Relaxed structures from a DFT study of interstitial O near the interface of HfO2/SiO2 on Si(110)

They can include metastable forms and reference structures, such as a clean host or a free molecule. Learned potentials proposed many of the starting structures, and made any amorphous part.

A periodic cell (H8Hf68O261Si244), relaxed in HSE06:
581
Lattice="10.8885 11.549 0 -10.8885 11.549 0 -0.6497 0.8591 35.8661" pbc="T T T"
Si 2.4 5.859 0.177
Si 2.551 9.852 0.238
Si 2.397 17.409 0.189
Si -2.869 6.003 0.299
Si 1.172 7.908 0.331
Si -4.176 7.978 0.274
Si 6.713 7.975 0.272
Si -8.345 9.863 0.258
Si -2.983 10.041 0.341
Si 7.899 10.041 0.348
Si -2.866 17.55 0.294
Si 1.171 19.462 0.332
Si -4.123 15.513 0.366
Si 6.765 15.516 0.369
Si 1.115 3.943 0.547
Si -4.385 11.931 0.536
Si 6.497 11.935 0.528
Si -2.78 13.6 0.531
Si 8.107 13.601 0.532
Si -8.297 13.687 0.48
Si 2.59 13.688 0.472
Si -9.653 11.777 0.572
Si 1.245 11.77 0.56
Si 1.111 15.493 0.55
Si 3.926 5.964 2.087
Si 3.926 17.515 2.092
Si -5.583 7.909 2.193
Si 5.305 7.907 2.191
Si -7.001 9.799 2.231
Si 3.887 9.798 2.221
Si -1.549 5.98 2.286
Si -0.167 7.918 2.293
Si -1.555 9.856 2.269
Si -5.537 15.619 2.283
Si 5.35 15.618 2.284
Si -1.551 17.529 2.285
Si -0.17 19.468 2.294
Si -1.562 21.405 2.277
Si -1.448 2.101 2.431
Si -5.708 11.755 2.409
Si 5.177 11.755 2.403
Si -1.442 13.644 2.427
Si -6.954 13.728 2.387
Si 3.93 13.728 2.383
Si -0.123 0.172 2.459
Si -0.191 4.058 2.452
Si -0.11 11.717 2.455
Si -0.193 15.606 2.455
Si 2.591 5.988 4.116
Si 2.59 17.538 4.119
Si -2.882 5.997 4.215
Si -4.27 7.895 4.167
Si 1.19 7.892 4.214
Si 6.616 7.893 4.167
Si -8.322 9.795 4.203
Si -2.893 9.81 4.209
Si 2.569 9.793 4.199
Si 7.991 9.809 4.215
Si -4.247 11.734 4.246
Si 6.638 11.735 4.243
Si -4.227 15.62 4.231
Si 6.659 15.622 4.233
Si -2.882 17.546 4.215
Si 1.188 19.442 4.215
Si 1.207 4.09 4.311
Si -9.642 11.734 4.31
Si 1.25 11.733 4.312
Si -8.348 13.707 4.272
Si -2.902 13.668 4.261
Si 2.541 13.707 4.272
Si 7.982 13.67 4.263
Si 1.208 15.639 4.312
Si -1.53 5.988 6.141
Si 3.914 5.978 6.093
Si -5.609 7.891 6.099
Si 5.278 7.89 6.099
Si -6.953 9.813 6.128
Si -1.53 9.81 6.142
Si 3.935 9.812 6.126
Si -5.61 11.748 6.148
Si 5.277 11.748 6.147
Si -5.604 15.61 6.135
Si 5.283 15.612 6.137
Si -1.53 17.536 6.142
Si 3.914 17.528 6.096
Si -1.532 21.359 6.145
Si -1.524 2.129 6.18
Si -0.168 4.067 6.22
Si -0.15 7.893 6.152
Si -0.169 11.741 6.162
Si 10.718 11.742 6.162
Si -6.955 13.685 6.158
Si -1.522 13.678 6.18
Si 3.933 13.686 6.157
Si -0.168 15.617 6.222
Si -0.151 19.443 6.152
Si -2.903 5.984 8.041
Si -4.281 7.889 8.03
Si 6.608 7.889 8.03
Si -9.664 11.744 8.028
Si 1.225 11.744 8.029
Si -2.903 17.532 8.043
Si 1.207 4.05 8.139
Si 2.576 5.964 8.062
Si 1.228 7.903 8.06
Si -8.307 9.823 8.063
Si -2.915 9.808 8.06
Si 2.582 9.823 8.062
Si 7.972 9.808 8.062
Si -4.257 11.752 8.064
Si 6.629 11.752 8.064
Si -8.317 13.681 8.073
Si -2.89 13.679 8.106
Si 2.571 13.681 8.072
Si 7.997 13.679 8.105
Si -4.253 15.6 8.06
Si 1.208 15.6 8.14
Si 6.635 15.601 8.061
Si 2.576 17.515 8.065
Si 1.228 19.453 8.06
Si -1.476 5.997 9.901
Si 5.243 7.885 9.949
Si -0.193 11.728 9.865
Si -1.475 17.546 9.903
Si -0.194 23.277 9.864
Si -1.487 2.122 10.012
Si 3.911 5.931 10.026
Si -5.645 7.886 9.95
Si -0.14 7.917 9.965
Si -6.982 9.826 10.027
Si -1.537 9.816 9.968
Si 3.906 9.825 10.028
Si -5.624 11.752 9.974
Si 5.262 11.752 9.974
Si -6.999 13.685 10.02
Si -1.485 13.671 10.014
Si 3.889 13.686 10.02
Si -5.586 15.576 10
Si 5.302 15.577 10.001
Si 3.911 17.481 10.03
Si -0.14 19.467 9.965
Si -1.539 21.365 9.97
Si -0.165 4.071 10.066
Si -0.164 15.62 10.069
Si -9.771 11.73 11.748
Si 1.12 11.73 11.748
Si -2.808 5.998 11.785
Si -4.189 7.88 11.775
Si 6.699 7.878 11.774
Si -4.222 11.767 11.845
Si 6.663 11.767 11.847
Si -8.525 13.715 11.847
Si 2.365 13.717 11.847
Si -4.036 15.572 11.793
Si 6.851 15.571 11.795
Si -2.805 17.547 11.79
Si 1.238 7.864 11.875
Si -2.857 9.824 11.929
Si 8.028 9.823 11.928
Si 1.239 19.414 11.873
Si 2.539 5.937 11.979
Si -8.374 9.842 11.961
Si 2.515 9.84 11.964
Si -2.788 13.606 11.974
Si 8.1 13.605 11.973
Si 2.54 17.487 11.984
Si 1.025 4.066 12.119
Si 1.026 15.616 12.123
Si -5.519 15.651 13.515
Si 5.37 15.651 13.521
Si -5.737 11.982 13.596
Si 5.147 11.981 13.599
Si -7.052 13.891 13.588
Si 3.835 13.893 13.591
Si -5.509 8.007 13.673
Si 5.378 8.005 13.67
Si -6.796 9.922 13.732
Si 4.092 9.919 13.737
Si -0.139 11.713 13.692
Si -0.142 23.254 13.692
Si -1.619 5.988 13.787
Si 4.068 6.005 13.786
Si -0.088 7.773 13.779
Si -1.402 9.685 13.83
Si -1.614 17.538 13.793
Si 4.069 17.554 13.792
Si -0.087 19.326 13.777
Si -1.409 21.231 13.83
Si -1.677 1.892 14.102
Si -0.457 3.986 14.132
Si -1.675 13.443 14.104
Si -0.455 15.534 14.14
O -9.671 11.851 14.665
O 1.219 11.878 14.667
H -5.015 12.227 14.846
H 5.868 12.233 14.847
H -2.608 6.196 14.881
H -2.603 17.748 14.887
O -4.545 8.339 14.96
O 6.343 8.331 14.958
O -7.594 14.332 15.115
O 3.293 14.333 15.118
O 0.808 7.775 15.19
O -5.256 15.509 15.183
O 5.632 15.507 15.188
O 0.818 19.339 15.182
O 3.507 5.476 15.276
O -2.147 9.333 15.264
O 3.509 17.025 15.282
O -2.152 20.879 15.267
O -7.043 9.709 15.358
O 3.846 9.697 15.363
O -2.634 13.018 15.405
O 8.24 13.018 15.393
O 0.23 4.23 15.639
O 0.227 15.766 15.652
Si -6.779 15.584 15.829
Si 4.109 15.583 15.834
Si -3.619 9.231 15.929
Si 7.263 9.226 15.928
O -4.036 10.793 16.113
O 6.841 10.787 16.11
Si -9.651 11.522 16.234
Si 1.243 11.526 16.23
O 0.425 10.138 16.342
O 0.417 21.686 16.373
Si 0.906 8.611 16.558
Si -3.261 12.129 16.632
Si 7.614 12.13 16.622
Si 0.912 20.159 16.56
Si -7.457 9.902 16.884
Si 3.428 9.894 16.888
O -8.209 11.338 16.922
O 2.684 11.335 16.919
O -10.398 12.681 17.008
O 0.494 12.667 17.028
Si -0.147 4.499 17.175
O 2.4 8.665 17.175
Si -0.15 16.031 17.189
O 2.409 20.216 17.171
O -1.502 5.38 17.344
O -3.702 8.497 17.349
O 7.178 8.489 17.348
O -6.84 15.474 17.417
O 4.047 15.469 17.423
O -1.505 16.911 17.356
O -4.34 12.966 17.53
O 6.537 12.966 17.524
O 8.783 11.645 17.634
O -0.067 8.048 17.689
O -2.099 11.643 17.654
O -0.053 19.564 17.682
O -0.476 3.161 18.012
O 1.039 5.26 17.973
O -0.479 14.694 18.028
O 1.035 16.787 17.992
O -6.377 9.914 18.088
O 4.5 9.905 18.099
Si 0.472 1.926 18.387
Si 0.473 13.464 18.404
O -3.844 5.892 18.636
Si -2.256 5.758 18.698
Si -2.252 17.295 18.713
O -3.84 17.429 18.651
O -8.959 13.858 18.99
O 1.93 13.853 19.006
Si -4.365 13.355 19.11
Si 6.517 13.354 19.105
O -1.914 7.331 19.157
Hf -4.038 7.941 19.176
Si -0.417 8.006 19.242
O -1.911 18.873 19.155
Hf -4.034 19.485 19.178
Si -0.411 19.544 19.233
O -3.574 14.716 19.349
O 7.298 14.724 19.338
Hf -7.244 15.271 19.329
Hf 3.653 15.265 19.337
Hf -1.774 11.135 19.512
Hf 9.119 11.132 19.487
O -0.113 1.018 19.631
Si 1.234 5.538 19.579
Si -6.671 9.485 19.645
Si 1.232 17.076 19.594
O -6.117 7.913 19.662
O 4.778 7.912 19.681
Si 4.22 9.484 19.66
O -0.107 12.559 19.655
O -5.876 13.615 19.737
O 5.01 13.606 19.748
O 2.818 5.565 19.811
O 2.816 17.107 19.819
O -3.179 9.63 19.888
O 7.715 9.624 19.876
O 0.576 6.977 19.978
O -0.52 9.439 19.988
O -3.623 12.168 19.982
O 7.267 12.168 19.965
O 0.574 18.517 19.985
O -0.515 20.983 19.963
O -1.905 4.99 20.078
O -8.161 9.803 20.118
O -1.895 16.535 20.098
O 2.733 9.796 20.152
O 0.558 4.357 20.442
O 0.565 15.901 20.475
O -5.878 16.33 20.502
O 5.012 16.343 20.492
Hf -3.902 4.562 20.719
O -5.664 10.132 20.728
O 5.237 10.142 20.724
Hf -3.898 16.104 20.727
O -4.192 6.727 21.01
O -4.187 18.265 21.018
Hf -9.286 13.015 21.057
Hf 1.615 13.018 21.069
O -7.905 14.506 21.113
O 3 14.496 21.124
Hf 4.496 6.643 21.43
Hf 4.49 18.203 21.419
O 9.03 11.288 21.526
Hf -3.993 10.762 21.607
Hf 6.913 10.768 21.599
O -1.858 11.283 21.561
O -7.724 12.038 21.781
O 3.161 12.029 21.8
Hf -0.798 4.65 21.9
Hf -6.304 13.668 21.948
Hf -0.791 16.181 21.932
O 3.097 7.964 22.041
O -10.176 11.202 21.978
O 0.704 11.199 22.034
Hf 4.591 13.652 21.978
O 3.084 19.521 22.014
O -1.354 7.463 22.088
Hf -8.418 10.001 22.127
O -4.502 14.623 22.069
O 6.381 14.623 22.055
O -1.348 19.008 22.105
Hf 2.48 9.99 22.163
Hf -0.903 20.987 22.232
Hf -0.907 9.43 22.253
O -2.809 5.039 22.519
O -2.805 16.566 22.527
O -3.103 9.215 22.6
O -5.241 12.039 22.606
O 5.653 12.01 22.63
O -3.108 20.758 22.59
O -1.453 2.878 22.676
O -1.453 14.4 22.724
O 1 2.159 22.811
O 3.409 5.563 22.796
Hf -3.156 7.132 22.817
O 1.006 13.72 22.818
O 3.4 17.137 22.79
Hf -3.151 18.672 22.815
O 0.532 5.543 22.933
O 0.94 8.765 22.947
O 0.942 20.331 22.934
O 0.509 17.098 22.981
O -5.284 7.418 23.095
O 5.609 7.387 23.108
Hf -0.725 12.423 23.246
Hf 10.124 12.43 23.23
Hf 1.778 18.528 23.444
Hf 1.784 6.956 23.451
O -7.139 10.032 23.749
O -7.117 14.407 23.717
O 3.762 14.457 23.712
Hf 7.573 14.462 23.741
O 3.783 10.023 23.766
Hf -3.325 14.466 23.765
O -2.654 12.5 23.906
O 8.221 12.533 23.872
O -1.107 22.046 23.891
O -1.124 10.45 23.966
O 5.995 16.261 24.434
Hf -5.989 11.719 24.543
O -4.901 16.2 24.462
Hf -6.87 16.37 24.537
Hf 4.026 16.404 24.528
Hf -6.02 8.519 24.61
Hf 4.871 8.488 24.62
O 6.28 10.121 24.633
O -4.655 10.191 24.558
Hf 4.977 11.686 24.589
Hf -9.007 13.843 24.728
Hf 1.925 13.86 24.74
O -2.511 6.793 24.759
O 3.337 7.101 24.828
O -4.806 13.397 24.826
O 6.055 13.434 24.803
O -2.558 18.256 24.755
O 3.335 18.678 24.819
O -10.722 12.716 25.007
O 0.222 12.69 25.003
O 2.109 4.252 25.264
O 0.675 6.652 25.334
Hf -2.697 10.739 25.312
O -7.817 12.32 25.252
O 3.148 12.348 25.26
O 2.101 15.845 25.259
Hf 8.266 10.528 25.419
O 0.694 18.358 25.353
O -2.928 3.539 25.629
O -2.931 15.068 25.655
Hf -3.714 5.475 25.993
O -5.01 7.107 25.981
Hf -3.74 16.99 26.029
O -5.03 18.619 25.998
O -1.211 20.74 25.986
Hf -1.018 7.331 26.14
O 0.024 9.235 26.119
Hf -1.087 18.869 26.113
O -1.422 9.293 26.283
O 8.881 12.02 26.474
O -1.977 12.098 26.481
O -6.394 9.235 26.575
O 4.5 9.222 26.587
O -5.706 11.804 26.605
O 5.267 11.814 26.644
O 3.906 16.981 26.642
O 3.899 5.39 26.654
Hf 6.464 13.93 26.741
Hf 1.754 5.637 26.818
Hf -4.443 13.887 26.766
Hf 1.768 17.241 26.802
O -9.307 13.597 26.89
O 1.614 13.635 26.881
O -3.588 9.957 26.956
O 7.354 9.846 27.087
Hf -10.998 12.07 27.051
Hf -0.068 12.089 27.065
O -6.477 14.11 27.211
O 4.437 14.154 27.181
O -2.238 6.106 27.283
O -2.299 17.682 27.327
Hf -6.418 7.35 27.445
O -9.168 10.837 27.374
O 1.806 10.921 27.444
Hf -7.66 12.353 27.411
Hf 3.279 12.386 27.428
O -4.64 15.807 27.435
O 6.251 15.87 27.388
Hf 4.444 7.326 27.453
O 0.152 4.62 27.586
O 2.435 7.522 27.551
O 0.162 16.243 27.576
O 2.453 19.105 27.605
Hf -5.192 10.237 27.892
Hf 5.701 10.199 27.917
O -0.113 7.334 28.015
O -0.123 18.974 27.975
Hf 1.107 9.06 28.151
Hf 1.118 20.593 28.273
Hf -6.489 15.728 28.438
Hf 4.422 15.755 28.426
O -0.429 1.739 28.498
O 2.463 4.536 28.491
O -0.47 10.497 28.498
O -4.081 13.075 28.502
O -0.389 13.329 28.495
O 6.842 13.266 28.529
O 2.483 16.133 28.47
O -0.504 21.997 28.488
Hf 1.028 3.032 28.717
Hf 1.061 14.626 28.703
O -5.516 8.521 28.906
O 5.324 8.496 28.931
Hf -1.098 5.66 28.992
O -6.619 11.43 29.006
O 4.333 11.473 29.026
Hf -1.113 17.24 28.986
O -5.998 17.61 29.028
O 4.914 17.636 29.023
O -8.256 13.373 29.268
O 2.676 13.432 29.263
O 8.051 11.34 29.638
O -2.642 4.637 29.744
O -2.802 11.273 29.721
O -2.623 16.176 29.723
Si -1.387 22.213 29.841
Si -1.32 10.654 29.873
O 1.725 8.935 29.997
Si -3.575 12.669 29.974
Si 7.328 12.749 29.966
O 0.196 4.333 30.148
O 0.206 15.92 30.138
O 1.731 20.512 30.081
O -6.201 14.826 30.328
O 4.706 14.879 30.327
O -1.571 9.176 30.371
O -1.722 20.763 30.369
Hf 5.328 7.228 30.639
Hf -5.51 7.254 30.62
Hf -6.786 12.675 30.589
Hf 4.131 12.718 30.601
O -2.578 13.748 30.613
O -1.184 18.329 30.634
O -1.166 6.727 30.66
O 8.36 13.765 30.652
O -0.422 11.505 30.9
O -4.863 12.424 30.907
O 6.053 12.495 30.916
O -0.474 23.048 30.874
O -3.652 7.624 31.004
Si -2.707 3.764 31.09
Si -2.721 15.295 31.062
O -3.7 19.121 31.055
Si -2.083 7.916 31.211
Si -2.14 19.477 31.218
O -6.895 8.413 31.354
O 3.952 8.396 31.36
Si 2.352 8.507 31.432
Si 2.403 20.04 31.492
O 0.438 13.889 31.64
O 0.429 2.321 31.666
Si 0.059 3.905 31.723
Si 0.053 15.467 31.705
Si -5.698 15.594 31.721
Si 5.213 15.626 31.726
O -6.072 17.136 31.7
O 4.874 17.177 31.705
O 1.758 7.073 31.905
O -4.1 15.466 31.875
O 6.804 15.463 31.909
O 1.811 18.593 31.915
O -1.489 4.102 32.128
O -7.6 11.78 32.13
O 3.317 11.802 32.132
Si -11.114 12.45 32.137
Si -0.195 12.475 32.15
O -1.501 15.634 32.098
O 1.956 9.561 32.583
O 1.115 4.676 32.666
O 1.096 16.225 32.673
O 2.008 21.059 32.667
O -1.905 8.32 32.768
O -6.452 14.659 32.833
O 4.433 14.692 32.825
O -1.917 19.882 32.769
O -1.587 12.682 32.941
O 9.283 12.659 32.945
Si -8.609 11.026 33.142
Si 2.291 11.039 33.122
O -10.032 11.775 33.11
O 0.895 11.844 33.142
Si 1.286 6.218 33.176
Si 1.291 17.76 33.185
O -0.181 6.619 33.692
O -0.176 18.193 33.668
Si -1.312 7.675 34.098
Si -1.312 19.236 34.094
O 2.274 6.433 34.467
Si -1.926 12.709 34.512
Si 8.967 12.703 34.519
Si -6.525 14.616 34.461
Si 4.363 14.629 34.453
O 2.271 17.972 34.48
O -8.147 10.938 34.705
O 2.753 10.893 34.684
O -2.47 6.887 34.901
H -5.725 8.804 34.948
H 5.164 8.802 34.947
O -2.719 11.342 34.896
O 8.18 11.337 34.916
O -2.743 14.049 34.934
O 8.153 14.044 34.942
O -8.066 14.623 34.944
O 2.823 14.634 34.938
O -2.461 18.436 34.9
O -0.636 8.829 35.011
O -5.845 13.249 35.017
O 5.042 13.259 35.006
O -5.764 15.963 34.966
O 5.125 15.973 34.966
O -0.634 20.385 35.01
O -0.503 1.254 35.243
H -0.483 4.619 35.281
O -0.52 12.8 35.258
H -0.484 16.184 35.279
